DFT results

[scalar-relativistic r2SCAN] Xe–Cs pair (neutral atoms, isolated), lowest-energy spin-unrestricted solution found: expectation value of S² (0.35 Å apart) = 3.76, expectation value of S² (0.4 Å apart) = 0.75, expectation value of S² (0.45 Å apart) = 0.75, expectation value of S² (0.5 Å apart) = 0.75, expectation value of S² (0.6 Å apart) = 3.76, expectation value of S² (0.7 Å apart) = 0.75